Relaxed structures from a DFT study of these cases:
- tricarbonyl(cycloheptatriene)molybdenum adsorbed on a full inhibitor layer of trimethoxy(propyl)silane (bound by Si(nPr)(OMe)3 → SiC5H13O2* + CH3O*; 1.7 per nm²) on bare TiN(100)
- the reaction Mo(cht)(CO)3 → Mo(cht)(CO)2* + CO* (Mo(cht)(CO)3 = tricarbonyl(cycloheptatriene)molybdenum) at a full inhibitor layer of trimethoxy(propyl)silane (bound by Si(nPr)(OMe)3 → SiC5H13O2* + CH3O*; 1.7 per nm²) on bare TiN(100)
- the reaction Mo(cht)(CO)3 → C10H7MoO3* + H* (by C-H scission, on the surface's metal atoms; Mo(cht)(CO)3 = tricarbonyl(cycloheptatriene)molybdenum) at a full inhibitor layer of trimethoxy(propyl)silane (bound by Si(nPr)(OMe)3 → SiC5H13O2* + CH3O*; 1.7 per nm²) on bare TiN(100)
- the reaction [CH3O]* + Mo(cht)(CO)3 → [CH3O]Mo(cht)(CO)2* + CO (Mo(cht)(CO)3 = tricarbonyl(cycloheptatriene)molybdenum) at a full inhibitor layer of trimethoxy(propyl)silane (bound by Si(nPr)(OMe)3 → SiC5H13O2* + CH3O*; 1.7 per nm²) on bare TiN(100)
- tricarbonyl(cycloheptatriene)molybdenum adsorbed on a full inhibitor layer of trimethoxy(propyl)silane (bound by Si(nPr)(OMe)3 → SiC5H13O2* + CH3O*; 1.7 per nm²), less one molecule per cell, on bare TiN(100)
- the reaction [CH3O]* + Mo(cht)(CO)3 → [CH3O]Mo(cht)(CO)2* + CO (Mo(cht)(CO)3 = tricarbonyl(cycloheptatriene)molybdenum) at a full inhibitor layer of trimethoxy(propyl)silane (bound by Si(nPr)(OMe)3 → SiC5H13O2* + CH3O*; 1.7 per nm²), less one molecule per cell, on bare TiN(100)
- the reaction Mo(cht)(CO)3 → C10H7MoO3* + H* (by C-H scission, on the surface's metal atoms; Mo(cht)(CO)3 = tricarbonyl(cycloheptatriene)molybdenum) at a full inhibitor layer of trimethoxy(propyl)silane (bound by Si(nPr)(OMe)3 → SiC5H13O2* + CH3O*; 1.7 per nm²), less one molecule per cell, on bare TiN(100)

They can include metastable forms and reference structures, such as a clean host or a free molecule. Learned potentials proposed many of the starting structures, and made any amorphous part.

A slab (C22H40MoN80O9Si2Ti80), relaxed in r2SCAN+rVV10 with the first 80 atoms held:
234
Lattice="13.3585 0 0 0 13.3585 0 0 0 27.5" pbc="T T F"
N 0 0 6
N 6.679 0 6
Ti 4.676 0.668 6
Ti 11.355 0.668 6
N 2.672 1.336 6
N 9.351 1.336 6
Ti 0.668 2.004 6
Ti 7.347 2.004 6
N 5.343 2.672 6
N 12.023 2.672 6
Ti 3.34 3.34 6
Ti 10.019 3.34 6
N 1.336 4.008 6
N 8.015 4.008 6
Ti 6.011 4.676 6
Ti 12.691 4.676 6
N 4.008 5.343 6
N 10.687 5.343 6
Ti 2.004 6.011 6
Ti 8.683 6.011 6
N 0 6.679 6
N 6.679 6.679 6
Ti 4.676 7.347 6
Ti 11.355 7.347 6
N 2.672 8.015 6
N 9.351 8.015 6
Ti 0.668 8.683 6
Ti 7.347 8.683 6
N 5.343 9.351 6
N 12.023 9.351 6
Ti 3.34 10.019 6
Ti 10.019 10.019 6
N 1.336 10.687 6
N 8.015 10.687 6
Ti 6.011 11.355 6
Ti 12.691 11.355 6
N 4.008 12.023 6
N 10.687 12.023 6
Ti 2.004 12.691 6
Ti 8.683 12.691 6
Ti 0 0 8.112
Ti 6.679 0 8.112
N 4.676 0.668 8.112
N 11.355 0.668 8.112
Ti 2.672 1.336 8.112
Ti 9.351 1.336 8.112
N 0.668 2.004 8.112
N 7.347 2.004 8.112
Ti 5.343 2.672 8.112
Ti 12.023 2.672 8.112
N 3.34 3.34 8.112
N 10.019 3.34 8.112
Ti 1.336 4.008 8.112
Ti 8.015 4.008 8.112
N 6.011 4.676 8.112
N 12.691 4.676 8.112
Ti 4.008 5.343 8.112
Ti 10.687 5.343 8.112
N 2.004 6.011 8.112
N 8.683 6.011 8.112
Ti 0 6.679 8.112
Ti 6.679 6.679 8.112
N 4.676 7.347 8.112
N 11.355 7.347 8.112
Ti 2.672 8.015 8.112
Ti 9.351 8.015 8.112
N 0.668 8.683 8.112
N 7.347 8.683 8.112
Ti 5.343 9.351 8.112
Ti 12.023 9.351 8.112
N 3.34 10.019 8.112
N 10.019 10.019 8.112
Ti 1.336 10.687 8.112
Ti 8.015 10.687 8.112
N 6.011 11.355 8.112
N 12.691 11.355 8.112
Ti 4.008 12.023 8.112
Ti 10.687 12.023 8.112
N 2.004 12.691 8.112
N 8.683 12.691 8.112
Ti 11.357 0.635 10.211
Ti 4.683 0.661 10.243
N 2.67 1.338 10.239
N 9.347 1.334 10.232
Ti 0.657 1.984 10.209
Ti 7.332 2 10.207
N 5.342 2.669 10.243
N 12.028 2.667 10.236
Ti 10.022 3.332 10.226
Ti 3.36 3.355 10.219
N 1.338 4.001 10.233
N 8.003 4.002 10.239
Ti 5.974 4.677 10.213
Ti 12.695 4.702 10.222
N 10.691 5.348 10.234
Ti 2.024 6.011 10.207
Ti 8.687 6.01 10.23
N 0.012 6.68 10.234
N 6.678 6.68 10.236
Ti 11.365 7.349 10.195
Ti 4.677 7.35 10.215
N 2.674 8.025 10.24
N 9.349 8.023 10.241
Ti 0.647 8.675 10.239
Ti 7.315 8.699 10.214
N 5.344 9.349 10.231
N 12.025 9.354 10.244
Ti 3.388 10.021 10.222
Ti 10.048 10.032 10.218
N 1.339 10.683 10.243
N 8.015 10.686 10.24
Ti 5.99 11.357 10.239
Ti 12.665 11.369 10.223
N 4.001 12.026 10.247
Ti 2.002 12.686 10.22
Ti 8.692 12.69 10.222
N 0.004 13.355 10.237
N 4.005 5.35 10.258
N 10.68 12.022 10.263
N 6.682 13.353 10.253
Ti 2.645 1.308 12.221
Ti 9.447 1.322 12.22
Ti 12.049 2.687 12.221
Ti 1.354 3.981 12.216
Ti 8.044 4.095 12.217
Ti 10.661 5.256 12.219
Ti 6.658 6.676 12.223
Ti 2.694 8.039 12.226
Ti 9.255 8.017 12.222
Ti 1.361 10.688 12.219
Ti 8.036 10.681 12.227
N 4.666 0.68 12.343
N 11.356 0.682 12.346
Ti 5.22 2.739 12.287
N 6.018 4.689 12.323
Ti 0.127 6.628 12.27
N 4.677 7.355 12.313
Ti 12.046 9.473 12.286
N 10.006 10.003 12.332
Ti 3.982 12.017 12.326
N 1.995 12.691 12.332
N 8.678 12.694 12.323
Ti 6.637 13.237 12.294
Ti 13.329 13.347 12.317
N 0.67 2.012 12.357
N 3.318 3.333 12.366
N 10.024 3.333 12.393
N 12.697 4.666 12.374
N 2.011 6.017 12.36
N 8.676 6.013 12.4
N 0.678 8.692 12.354
N 7.356 8.677 12.371
Ti 5.371 9.369 12.45
N 3.324 10.015 12.356
N 6.016 11.345 12.387
N 12.702 11.351 12.356
Ti 3.984 5.384 12.54
Ti 10.66 12.024 12.531
N 7.388 2.025 12.655
N 11.315 7.308 12.681
H 5.376 9.321 14.225
Si 7.061 1.884 14.321
Si 11.71 7.43 14.33
O 4.071 5.454 14.396
O 10.565 11.971 14.395
O 6.789 0.258 14.52
O 5.619 2.692 14.47
O 13.237 6.771 14.487
O 11.901 9.075 14.493
O 3.835 12.145 14.506
O 13.352 13.344 14.493
H 9.771 1.092 14.56
H 8.738 7.534 14.786
H 8.581 11.572 14.811
H 6.059 5.428 14.949
H 11.069 3.167 15.07
H 8.625 3.525 15.126
H 5.233 7.008 15.1
H 9.725 10.251 15.144
H 13.209 4.813 15.2
H 1.432 5.646 15.199
C 5.105 5.921 15.208
C 9.601 11.342 15.168
H 4.091 1.571 15.316
H 10.405 5.646 15.333
H 0.401 9.581 15.265
H 3.912 3.352 15.368
C 0.363 5.761 15.384
H 12.462 10.804 15.416
C 3.113 12.379 15.417
C 0.664 13.067 15.432
C 9.618 1.633 15.509
C 4.606 2.521 15.472
C 8.359 2.519 15.485
C 12.699 9.743 15.476
H 6.292 11.862 15.455
C 10.575 6.7 15.605
C 6.482 12.9 15.726
H 11.76 1.726 15.84
C 10.896 2.393 15.828
C 9.229 7.415 15.764
H 9.399 8.428 16.139
H 9.474 0.821 16.226
H 9.66 11.672 16.216
H 5.587 13.309 16.198
H 4.896 5.699 16.263
H 8.068 5.672 16.315
H 0.204 6.072 16.418
H 7.33 12.961 16.411
H 5.053 2.536 16.469
H 7.968 2.667 16.497
H 12.461 9.359 16.472
H 11.09 6.661 16.574
C 8.276 6.676 16.693
H 10.828 2.893 16.798
H 7.325 7.204 16.785
Mo 1.888 12.716 16.873
C 2.162 1.298 17.062
O 2.256 2.436 17.252
H 1.306 9.758 17.56
H 8.709 6.572 17.691
H 3.599 10.415 17.702
H 12.827 11.292 17.861
C 1.516 10.71 18.031
C 2.888 11.064 18.205
C 0.423 11.59 18.286
H 4.423 12.425 18.682
H 12.99 0.113 18.821
C 3.357 12.248 18.793
C 0.53 12.864 18.873
C 2.72 12.852 19.987
C 1.423 13.127 20.028
H 0.961 0.129 20.943
H 3.345 12.982 20.867

A slab (C22H40MoN80O9Si2Ti80), relaxed in r2SCAN+rVV10 with the first 80 atoms held:
234
Lattice="13.3585 0 0 0 13.3585 0 0 0 27.5" pbc="T T F"
N 0 0 6
N 6.679 0 6
Ti 4.676 0.668 6
Ti 11.355 0.668 6
N 2.672 1.336 6
N 9.351 1.336 6
Ti 0.668 2.004 6
Ti 7.347 2.004 6
N 5.343 2.672 6
N 12.023 2.672 6
Ti 3.34 3.34 6
Ti 10.019 3.34 6
N 1.336 4.008 6
N 8.015 4.008 6
Ti 6.011 4.676 6
Ti 12.691 4.676 6
N 4.008 5.343 6
N 10.687 5.343 6
Ti 2.004 6.011 6
Ti 8.683 6.011 6
N 0 6.679 6
N 6.679 6.679 6
Ti 4.676 7.347 6
Ti 11.355 7.347 6
N 2.672 8.015 6
N 9.351 8.015 6
Ti 0.668 8.683 6
Ti 7.347 8.683 6
N 5.343 9.351 6
N 12.023 9.351 6
Ti 3.34 10.019 6
Ti 10.019 10.019 6
N 1.336 10.687 6
N 8.015 10.687 6
Ti 6.011 11.355 6
Ti 12.691 11.355 6
N 4.008 12.023 6
N 10.687 12.023 6
Ti 2.004 12.691 6
Ti 8.683 12.691 6
Ti 0 0 8.112
Ti 6.679 0 8.112
N 4.676 0.668 8.112
N 11.355 0.668 8.112
Ti 2.672 1.336 8.112
Ti 9.351 1.336 8.112
N 0.668 2.004 8.112
N 7.347 2.004 8.112
Ti 5.343 2.672 8.112
Ti 12.023 2.672 8.112
N 3.34 3.34 8.112
N 10.019 3.34 8.112
Ti 1.336 4.008 8.112
Ti 8.015 4.008 8.112
N 6.011 4.676 8.112
N 12.691 4.676 8.112
Ti 4.008 5.343 8.112
Ti 10.687 5.343 8.112
N 2.004 6.011 8.112
N 8.683 6.011 8.112
Ti 0 6.679 8.112
Ti 6.679 6.679 8.112
N 4.676 7.347 8.112
N 11.355 7.347 8.112
Ti 2.672 8.015 8.112
Ti 9.351 8.015 8.112
N 0.668 8.683 8.112
N 7.347 8.683 8.112
Ti 5.343 9.351 8.112
Ti 12.023 9.351 8.112
N 3.34 10.019 8.112
N 10.019 10.019 8.112
Ti 1.336 10.687 8.112
Ti 8.015 10.687 8.112
N 6.011 11.355 8.112
N 12.691 11.355 8.112
Ti 4.008 12.023 8.112
Ti 10.687 12.023 8.112
N 2.004 12.691 8.112
N 8.683 12.691 8.112
Ti 11.357 0.635 10.211
Ti 4.683 0.66 10.243
N 2.67 1.338 10.239
N 9.347 1.334 10.233
Ti 0.657 1.983 10.209
Ti 7.332 2 10.207
N 5.342 2.668 10.242
N 12.028 2.667 10.235
Ti 10.023 3.332 10.226
Ti 3.36 3.355 10.219
N 1.338 4.001 10.233
N 8.003 4.002 10.239
Ti 5.974 4.677 10.213
Ti 12.695 4.702 10.222
N 10.691 5.348 10.234
Ti 2.024 6.011 10.207
Ti 8.687 6.01 10.229
N 0.012 6.68 10.234
N 6.678 6.68 10.236
Ti 4.677 7.35 10.215
Ti 11.364 7.348 10.193
N 2.674 8.025 10.24
N 9.349 8.023 10.241
Ti 0.647 8.675 10.238
Ti 7.315 8.699 10.214
N 5.344 9.349 10.23
N 12.025 9.353 10.244
Ti 3.389 10.021 10.222
Ti 10.048 10.033 10.218
N 1.339 10.683 10.243
N 8.015 10.686 10.24
Ti 5.99 11.356 10.239
Ti 12.665 11.369 10.223
N 4.001 12.025 10.248
Ti 2.002 12.685 10.22
Ti 8.693 12.69 10.222
N 0.004 13.355 10.237
N 4.004 5.35 10.258
N 10.68 12.022 10.263
N 6.683 13.353 10.253
Ti 2.644 1.308 12.221
Ti 9.447 1.323 12.221
Ti 12.049 2.686 12.221
Ti 1.354 3.981 12.216
Ti 8.044 4.094 12.217
Ti 10.661 5.256 12.219
Ti 6.657 6.676 12.222
Ti 2.695 8.039 12.227
Ti 9.255 8.017 12.222
Ti 1.361 10.688 12.219
Ti 8.036 10.681 12.227
N 4.666 0.68 12.343
N 11.356 0.682 12.346
Ti 5.22 2.739 12.287
N 6.018 4.688 12.323
Ti 0.126 6.628 12.271
N 4.677 7.355 12.313
Ti 12.046 9.473 12.287
N 10.006 10.003 12.332
Ti 3.983 12.016 12.326
N 1.995 12.691 12.331
N 8.678 12.694 12.324
Ti 6.637 13.237 12.294
Ti 13.329 13.346 12.316
N 0.671 2.012 12.356
N 3.317 3.333 12.366
N 10.024 3.333 12.394
N 12.697 4.666 12.373
N 2.011 6.016 12.361
N 8.676 6.012 12.399
N 0.678 8.692 12.354
N 7.356 8.677 12.371
Ti 5.372 9.369 12.45
N 3.324 10.014 12.356
N 6.016 11.345 12.387
N 12.702 11.351 12.355
Ti 3.984 5.385 12.541
Ti 10.66 12.024 12.531
N 7.387 2.024 12.656
N 11.313 7.308 12.681
H 5.375 9.318 14.225
Si 7.059 1.884 14.321
Si 11.708 7.429 14.331
O 4.074 5.456 14.397
O 10.569 11.972 14.395
O 6.787 0.257 14.521
O 5.617 2.69 14.47
O 13.234 6.77 14.49
O 11.901 9.074 14.493
O 3.835 12.144 14.505
O -0.001 13.342 14.492
H 9.77 1.093 14.563
H 8.725 7.495 14.775
H 8.584 11.593 14.819
H 6.049 5.366 14.989
H 11.067 3.165 15.078
H 8.622 3.525 15.13
H 5.292 6.988 15.054
H 9.713 10.256 15.133
H 13.188 4.808 15.194
H 1.418 5.628 15.199
C 5.115 5.912 15.207
C 9.603 11.347 15.168
H 4.086 1.574 15.317
H 0.401 9.575 15.267
H 3.914 3.355 15.375
H 10.414 5.647 15.355
C 0.349 5.751 15.383
H 12.467 10.803 15.413
C 3.115 12.376 15.418
C 0.668 13.069 15.433
C 9.614 1.632 15.512
C 4.605 2.522 15.474
C 8.356 2.518 15.487
C 12.699 9.742 15.475
H 6.293 11.863 15.461
C 10.573 6.706 15.61
C 6.48 12.903 15.729
C 10.892 2.391 15.836
C 9.219 7.41 15.755
H 11.756 1.724 15.851
H 9.378 8.435 16.102
H 9.469 0.818 16.228
H 9.672 11.667 16.219
H 5.583 13.311 16.198
H 4.877 5.751 16.267
H 8.081 5.669 16.359
H 0.191 6.058 16.418
H 7.327 12.968 16.415
H 5.055 2.532 16.47
H 7.963 2.665 16.499
H 12.457 9.361 16.472
H 11.085 6.688 16.581
C 8.277 6.687 16.707
H 10.82 2.891 16.806
H 7.32 7.205 16.785
Mo 1.89 12.716 16.875
C 2.176 1.295 17.08
O 2.277 2.429 17.288
H 1.28 9.765 17.554
H 8.712 6.618 17.706
H 3.58 10.401 17.692
H 12.814 11.312 17.869
C 1.5 10.713 18.027
C 2.876 11.054 18.199
C 0.416 11.602 18.287
H 4.424 12.4 18.678
H 13.004 0.132 18.829
C 3.357 12.232 18.789
C 0.538 12.875 18.876
C 2.728 12.833 19.989
C 1.434 13.121 20.033
H 3.354 12.946 20.871
H 0.973 0.115 20.953

A slab (C12H32N80O6Si2Ti80), relaxed in r2SCAN+rVV10 with the first 80 atoms held:
212
Lattice="13.3585 0 0 0 13.3585 0 0 0 25" pbc="T T F"
N 0 0 6
N 6.679 0 6
Ti 4.676 0.668 6
Ti 11.355 0.668 6
N 2.672 1.336 6
N 9.351 1.336 6
Ti 0.668 2.004 6
Ti 7.347 2.004 6
N 5.343 2.672 6
N 12.023 2.672 6
Ti 3.34 3.34 6
Ti 10.019 3.34 6
N 1.336 4.008 6
N 8.015 4.008 6
Ti 6.011 4.676 6
Ti 12.691 4.676 6
N 4.008 5.343 6
N 10.687 5.343 6
Ti 2.004 6.011 6
Ti 8.683 6.011 6
N 0 6.679 6
N 6.679 6.679 6
Ti 4.676 7.347 6
Ti 11.355 7.347 6
N 2.672 8.015 6
N 9.351 8.015 6
Ti 0.668 8.683 6
Ti 7.347 8.683 6
N 5.343 9.351 6
N 12.023 9.351 6
Ti 3.34 10.019 6
Ti 10.019 10.019 6
N 1.336 10.687 6
N 8.015 10.687 6
Ti 6.011 11.355 6
Ti 12.691 11.355 6
N 4.008 12.023 6
N 10.687 12.023 6
Ti 2.004 12.691 6
Ti 8.683 12.691 6
Ti 0 0 8.112
Ti 6.679 0 8.112
N 4.676 0.668 8.112
N 11.355 0.668 8.112
Ti 2.672 1.336 8.112
Ti 9.351 1.336 8.112
N 0.668 2.004 8.112
N 7.347 2.004 8.112
Ti 5.343 2.672 8.112
Ti 12.023 2.672 8.112
N 3.34 3.34 8.112
N 10.019 3.34 8.112
Ti 1.336 4.008 8.112
Ti 8.015 4.008 8.112
N 6.011 4.676 8.112
N 12.691 4.676 8.112
Ti 4.008 5.343 8.112
Ti 10.687 5.343 8.112
N 2.004 6.011 8.112
N 8.683 6.011 8.112
Ti 0 6.679 8.112
Ti 6.679 6.679 8.112
N 4.676 7.347 8.112
N 11.355 7.347 8.112
Ti 2.672 8.015 8.112
Ti 9.351 8.015 8.112
N 0.668 8.683 8.112
N 7.347 8.683 8.112
Ti 5.343 9.351 8.112
Ti 12.023 9.351 8.112
N 3.34 10.019 8.112
N 10.019 10.019 8.112
Ti 1.336 10.687 8.112
Ti 8.015 10.687 8.112
N 6.011 11.355 8.112
N 12.691 11.355 8.112
Ti 4.008 12.023 8.112
Ti 10.687 12.023 8.112
N 2.004 12.691 8.112
N 8.683 12.691 8.112
N 6.687 0.003 10.243
Ti 11.346 0.637 10.202
Ti 4.685 0.678 10.239
N 2.67 1.34 10.239
N 9.348 1.337 10.237
Ti 0.666 2.005 10.202
Ti 7.335 1.997 10.192
N 5.345 2.67 10.245
N 12.028 2.669 10.236
Ti 10.021 3.338 10.226
Ti 3.359 3.356 10.224
N 1.338 4.007 10.234
N 8.005 4 10.24
Ti 5.981 4.667 10.221
Ti 12.695 4.706 10.223
N 10.692 5.353 10.242
Ti 2.013 6.011 10.216
Ti 8.687 6.008 10.229
N 0.003 6.682 10.239
N 6.676 6.677 10.232
Ti 4.669 7.319 10.199
Ti 11.361 7.355 10.157
N 2.67 8.018 10.235
N 9.36 8.02 10.245
Ti 0.639 8.673 10.241
Ti 7.351 8.684 10.213
N 5.345 9.346 10.235
Ti 3.346 10.014 10.206
Ti 10.048 10.036 10.224
N 1.331 10.683 10.238
N 8.019 10.685 10.236
Ti 12.663 11.347 10.227
Ti 6.01 11.377 10.231
N 4.004 12.024 10.233
Ti 2.003 12.688 10.207
Ti 8.697 12.69 10.223
N 0.001 13.356 10.234
N 4.003 5.344 10.264
N 12.019 9.346 10.252
N 10.685 12.022 10.267
Ti 2.646 1.306 12.22
Ti 9.452 1.322 12.219
Ti 12.046 2.688 12.218
Ti 1.351 3.983 12.221
Ti 8.046 4.093 12.219
Ti 10.666 5.259 12.229
Ti 6.659 6.674 12.216
Ti 2.686 8.036 12.219
Ti 9.254 8.02 12.235
Ti 5.359 9.366 12.223
Ti 1.364 10.685 12.219
Ti 8.037 10.682 12.22
Ti 3.984 12.015 12.219
Ti 13.341 13.348 12.225
N 11.368 0.687 12.348
Ti 5.216 2.733 12.286
N 6.019 4.683 12.34
Ti 0.122 6.635 12.278
N 4.679 7.369 12.334
Ti 12.04 9.477 12.306
N 8.682 12.697 12.337
Ti 6.644 13.225 12.283
N 4.662 0.66 12.375
N 0.666 1.995 12.381
N 3.314 3.329 12.379
N 10.026 3.334 12.405
N 12.697 4.669 12.382
N 2.007 6.019 12.368
N 8.673 6.013 12.393
N 0.675 8.694 12.359
N 7.341 8.68 12.392
N 3.341 10.017 12.388
N 10.005 10.007 12.351
N 6.005 11.336 12.407
N 12.707 11.363 12.377
N 2.001 12.687 12.388
Ti 3.987 5.387 12.516
Ti 10.663 12.032 12.538
N 7.383 2.026 12.679
N 11.289 7.297 12.78
Si 7.044 1.856 14.327
O 4.069 5.46 14.415
Si 11.742 7.447 14.404
O 10.638 12.051 14.418
O 6.793 0.216 14.519
O 5.584 2.632 14.516
O 13.288 6.808 14.51
O 11.922 9.102 14.538
H 8.832 6.368 14.868
H 5.409 6.954 14.912
H 9.204 8.872 14.902
H 8.797 11.225 14.897
H 6.016 5.286 15.092
H 9.293 2.088 15.205
H 0.026 4.84 15.169
H 1.547 5.774 15.209
C 5.12 5.923 15.193
H 4.977 12.827 15.17
H 3.96 1.616 15.307
H 8.406 3.585 15.345
H 0.419 9.634 15.292
C 9.631 11.809 15.331
H 3.931 3.402 15.416
C 0.47 5.818 15.385
H 12.468 10.859 15.399
C 4.556 2.513 15.499
C 8.321 2.5 15.516
C 12.714 9.802 15.496
H 6.414 11.849 15.544
C 6.024 12.865 15.483
H 7.706 8.419 15.714
H 9.193 12.746 15.711
H 11.001 5.624 15.815
C 10.751 6.693 15.796
C 9.228 6.867 15.76
C 8.793 8.325 15.759
H 10.009 11.236 16.192
H 4.842 5.944 16.257
H 0.273 6.085 16.426
H 4.993 2.453 16.499
H 12.48 9.456 16.507
H 6.093 13.342 16.464
H 8.784 6.355 16.621
H 11.15 7.1 16.738
H 9.148 8.844 16.654
C 8.111 2.23 17.009
H 8.051 1.15 17.18
H 7.153 2.651 17.333
H 10.195 2.381 17.573
H 9.301 3.894 17.723
C 9.233 2.812 17.86
H 9.078 2.616 18.922

A slab (C22H40MoN80O9Si2Ti80), relaxed in r2SCAN+rVV10 with the first 80 atoms held:
234
Lattice="13.3585 0 0 0 13.3585 0 0 0 27.5" pbc="T T F"
N 0 0 6
N 6.679 0 6
Ti 4.676 0.668 6
Ti 11.355 0.668 6
N 2.672 1.336 6
N 9.351 1.336 6
Ti 0.668 2.004 6
Ti 7.347 2.004 6
N 5.343 2.672 6
N 12.023 2.672 6
Ti 3.34 3.34 6
Ti 10.019 3.34 6
N 1.336 4.008 6
N 8.015 4.008 6
Ti 6.011 4.676 6
Ti 12.691 4.676 6
N 4.008 5.343 6
N 10.687 5.343 6
Ti 2.004 6.011 6
Ti 8.683 6.011 6
N 0 6.679 6
N 6.679 6.679 6
Ti 4.676 7.347 6
Ti 11.355 7.347 6
N 2.672 8.015 6
N 9.351 8.015 6
Ti 0.668 8.683 6
Ti 7.347 8.683 6
N 5.343 9.351 6
N 12.023 9.351 6
Ti 3.34 10.019 6
Ti 10.019 10.019 6
N 1.336 10.687 6
N 8.015 10.687 6
Ti 6.011 11.355 6
Ti 12.691 11.355 6
N 4.008 12.023 6
N 10.687 12.023 6
Ti 2.004 12.691 6
Ti 8.683 12.691 6
Ti 0 0 8.112
Ti 6.679 0 8.112
N 4.676 0.668 8.112
N 11.355 0.668 8.112
Ti 2.672 1.336 8.112
Ti 9.351 1.336 8.112
N 0.668 2.004 8.112
N 7.347 2.004 8.112
Ti 5.343 2.672 8.112
Ti 12.023 2.672 8.112
N 3.34 3.34 8.112
N 10.019 3.34 8.112
Ti 1.336 4.008 8.112
Ti 8.015 4.008 8.112
N 6.011 4.676 8.112
N 12.691 4.676 8.112
Ti 4.008 5.343 8.112
Ti 10.687 5.343 8.112
N 2.004 6.011 8.112
N 8.683 6.011 8.112
Ti 0 6.679 8.112
Ti 6.679 6.679 8.112
N 4.676 7.347 8.112
N 11.355 7.347 8.112
Ti 2.672 8.015 8.112
Ti 9.351 8.015 8.112
N 0.668 8.683 8.112
N 7.347 8.683 8.112
Ti 5.343 9.351 8.112
Ti 12.023 9.351 8.112
N 3.34 10.019 8.112
N 10.019 10.019 8.112
Ti 1.336 10.687 8.112
Ti 8.015 10.687 8.112
N 6.011 11.355 8.112
N 12.691 11.355 8.112
Ti 4.008 12.023 8.112
Ti 10.687 12.023 8.112
N 2.004 12.691 8.112
N 8.683 12.691 8.112
N 6.685 0.007 10.248
Ti 4.676 0.684 10.242
Ti 11.376 0.655 10.232
Ti 0.647 1.985 10.216
Ti 7.329 1.996 10.174
N 12.027 2.662 10.217
Ti 3.357 3.343 10.229
Ti 10.046 3.323 10.243
N 1.337 4.001 10.236
N 8.006 3.995 10.246
Ti 5.972 4.665 10.214
Ti 12.682 4.664 10.238
N 10.688 5.342 10.235
Ti 2.019 6.016 10.207
Ti 8.684 6.006 10.226
N 0.009 6.675 10.237
N 6.675 6.676 10.23
Ti 4.669 7.322 10.199
Ti 11.361 7.346 10.223
N 2.672 8.019 10.23
N 9.359 8.018 10.234
Ti 0.654 8.692 10.236
Ti 7.356 8.686 10.215
N 5.344 9.351 10.233
Ti 3.331 10.019 10.207
Ti 10.042 10.034 10.224
N 1.334 10.689 10.245
N 8.022 10.688 10.236
Ti 6.021 11.38 10.233
Ti 12.685 11.362 10.215
N 4.001 12.027 10.232
Ti 1.982 12.697 10.213
Ti 8.695 12.692 10.224
N 2.667 1.338 10.257
N 9.351 1.334 10.253
N 5.345 2.669 10.251
N 4.001 5.342 10.262
N 12.023 9.355 10.255
N 10.688 12.027 10.263
N 0.001 13.357 10.261
Ti 9.432 1.315 12.237
Ti 1.358 3.988 12.214
Ti 8.034 4.083 12.226
Ti 10.655 5.255 12.221
Ti 6.656 6.67 12.213
Ti 2.688 8.037 12.217
Ti 9.244 8.022 12.227
Ti 5.364 9.369 12.218
Ti 8.045 10.689 12.226
Ti 3.988 12.018 12.215
N 11.352 0.661 12.331
Ti 2.636 1.311 12.341
N 0.679 2.016 12.265
Ti 5.214 2.732 12.304
N 6.015 4.684 12.337
N 12.705 4.692 12.34
Ti 0.117 6.623 12.27
N 4.685 7.373 12.319
N 0.675 8.679 12.343
Ti 12.043 9.475 12.295
Ti 1.385 10.66 12.326
N 12.688 11.343 12.3
N 2.023 12.682 12.296
Ti 6.644 13.233 12.299
N 4.665 0.656 12.355
Ti 12.039 2.682 12.353
N 3.318 3.346 12.378
N 9.99 3.342 12.378
N 2.007 6.022 12.351
N 8.671 6.01 12.391
N 7.338 8.683 12.393
N 3.357 10.011 12.361
N 10.012 10.014 12.352
N 6.008 11.34 12.402
N 8.687 12.696 12.356
Ti 13.352 13.326 12.409
Ti 3.996 5.391 12.525
Ti 10.68 12.049 12.499
N 11.321 7.319 12.628
N 7.382 2.03 12.746
Si 11.627 7.387 14.302
Si 6.986 1.839 14.394
O 3.977 5.587 14.391
O 1.311 10.86 14.435
O 10.851 12.207 14.448
O 6.702 0.189 14.518
O 2.167 1.268 14.473
O 5.517 2.605 14.497
C 11.924 2.906 14.473
O 13.14 6.717 14.479
H 8.87 7.983 14.595
O 11.781 9.009 14.579
C 1.077 0.774 14.719
C 0.614 11.817 14.731
H 2.836 7.268 14.817
H 9.387 10.779 14.804
H 10.109 5.62 15.026
H 1.191 5.386 15.139
H 4.583 7.429 15.097
H 4.733 13.223 15.108
H 9.215 2.172 15.18
H 3.737 3.352 15.158
H 7.626 5.929 15.198
C 3.743 6.72 15.151
C 9.789 11.71 15.237
H 5.852 11.839 15.252
H 8.971 12.44 15.3
Mo 12.93 13.212 15.339
C 10.369 6.611 15.43
C 5.748 12.916 15.381
C 0.355 5.957 15.547
C 9.101 7.472 15.545
C 8.243 2.395 15.646
C 4.626 2.902 15.585
O 11.752 3.26 15.557
H 8.206 3.492 15.707
H 13.337 9.242 15.949
C 12.275 9.471 15.851
H 12.144 10.547 15.895
H 12.979 5.275 15.974
C 7.869 6.682 15.957
H 4.357 1.986 16.112
H 6.998 7.33 16.076
H 3.582 6.458 16.206
H 9.287 8.291 16.247
H 5.103 3.613 16.259
H 0.73 6.635 16.316
H 10.131 11.486 16.25
H 10.78 6.411 16.426
H 5.948 13.178 16.422
H 11.705 9.008 16.661
H 10.933 1.246 16.811
H 8.036 6.161 16.903
H 8.267 0.695 16.974
C 8.231 1.785 17.056
C 0.666 0.112 17.245
H 1.672 0.519 17.17
C 11.612 0.488 17.199
H 13.117 2.051 17.386
H 6.103 1.837 17.546
H 9.158 2.07 17.56
H 1.533 11.546 17.572
C 0.619 12.115 17.729
C 12.944 1.036 17.751
C 7.057 2.202 17.928
H 6.986 3.291 17.998
C 10.979 12.852 17.997
H 9.895 12.885 18.095
C 12.986 11.459 18.432
C 11.628 11.821 18.637
H 13.268 10.483 18.825
H 12.92 1.077 18.851
H 7.174 1.813 18.941
H 11.034 11.149 19.248
